Calculated properties

Compound  Case  Theory  Remark  ΔEf of the most stable configuration among the sites, q = +2 [eV]
missing oxygen atom in amorphous In-Ga-Zn oxide with In, Ga and Zn in the atomic ratio 2:3:1  model 2 (174 atoms/cell), Fermi level at EC, reservoir ½O2  HISS  a learned potential made the glass; not checked against measurements; corrected for the glass's own relaxation  2.53